Calculated properties

formula, space group, functional, remark, highest Γ-point phonon frequency [cm⁻¹]
Mg1 Pt2 Si2 Y1, "P-3m1, No. 164", MACE-MPA-0 (machine-learned potential), without LO-TO splitting, 308
Cd1 H3 I3 S1, "P1, No. 1", rVV10, without LO-TO splitting, 2227
Pb1 Se2 Sr1, "R-3m, No. 166", GGA-PBEsol, without LO-TO splitting, 146
Ag1 Cu5, "Amm2, No. 38", EAM (force field), without LO-TO splitting, 239
Au4 Pt1 Y5, "P4/mmm, No. 123", GGA-PBEsol, without LO-TO splitting, 187
PtAuAgZn, P4mm, PET-MAD-S 1.6 (machine-learned potential), without LO-TO splitting, 197
Mo4 Pt1 Ta5, "P4/mmm, No. 123", EAM (force field), without LO-TO splitting, 217
F5 In1 Ti1, "Imm2, No. 44", PET-MAD-S 1.6 (machine-learned potential), without LO-TO splitting, 595
Ni5 Pt3, "P4/mmm, No. 123", MACE-MPA-0 (machine-learned potential), without LO-TO splitting, 238
Mo6 V1, "R-3m, No. 166", GGA-PBEsol, without LO-TO splitting, 262
Co3 Cu1, "R-3m, No. 166", MEAM (force field), without LO-TO splitting, 265
Ag1 Au1 Cu1 In1, "P3m1, No. 156", SevenNet-0 (machine-learned potential), without LO-TO splitting, 192
Mo2 Nb1 W4, "Fmm2, No. 42", GGA-PBEsol, without LO-TO splitting, 245
Hf2SnS4Se2, Cm, PET-MAD-S 1.6+D3(BJ) (machine-learned potential), without LO-TO splitting, 324
Au4 Ni1, "I4/m, No. 87", AM05, without LO-TO splitting, 169
Y2AuCuSi2, P-6m2, PET-MAD-S 1.6 (machine-learned potential), without LO-TO splitting, 350
Cu1 Ga2 La1 Mg1, "I-4m2, No. 119", GGA-PBEsol, without LO-TO splitting, 282
Pt1 Te5, "P2/m, No. 10", SevenNet-l3i5 (machine-learned potential), without LO-TO splitting, 136
Cl6 Hg1 Mn1 Rb2, "R-3, No. 148", GGA-PBEsol, not the ground state; without LO-TO splitting, 262
La3 Pt2 Si4, "C2/m, No. 12", PET-OMat-S (machine-learned potential), without LO-TO splitting, 373
BaMgPt2Al, I-4m2, PET-OMAD-S (machine-learned potential), without LO-TO splitting, 290
Cs1 Se2 V1, "C2/c, No. 15", SevenNet-l3i5 (machine-learned potential), without LO-TO splitting, 321
Ir1 Rh1 W2, "I4/mmm, No. 139", GGA-PBEsol, without LO-TO splitting, 226
Ga4 Pd1 Pt1 Sc2, "Amm2, No. 38", PET-OMAD-S (machine-learned potential), without LO-TO splitting, 235
Hf1 Rh1 Ru1 Zr1, "F-43m, No. 216", MACE-MPA-0 (machine-learned potential), without LO-TO splitting, 180
MoPtNi2, I-4m2, SevenNet-0 (machine-learned potential), doubtful: it relaxed to a cell whose proportions differ from the given one's by over 8%; without LO-TO splitting, 193
O6 Sc1 Ta1 Ti1, "P4_2nm, No. 102", SevenNet-0+D3(BJ) (machine-learned potential), without LO-TO splitting, 804
Ca1 Mg4 Pd2, "P4_2/mnm, No. 136", GGA-PBEsol, without LO-TO splitting, 332
Co4 Ni1 Pt3, "Immm, No. 71", GGA-PBEsol, without LO-TO splitting, 245
Au1 Mg1 Zn2, "I-4m2, No. 119", GGA-PBEsol, without LO-TO splitting, 265
Cl6 Cs2 Mn1 Tl1, "Fm-3m, No. 225", GGA-PBEsol, without LO-TO splitting, 252
As1 Rh2 Si1 Sr1, "I4mm, No. 107", SevenNet-0 (machine-learned potential), without LO-TO splitting, 298